- α-cristobalite SiO2(101) at a coverage of 4.9 Cl/nm², recoil ejection of O from the surface, kick along the outward normal to the O atom, which has 2 O-Si bonds to the surface and lies 1.87 Å below the highest atom, 1.63 nm² cell at 0 K, one trajectory after a recoil of 11.28 eV: r²SCAN molecular dynamics normal component of the O kinetic energy after 90.35 fs 0.31 eV, normal component of the O kinetic energy after 117.35 fs 0.32 eV, normal component of the O kinetic energy after 141.35 fs 0.31 eV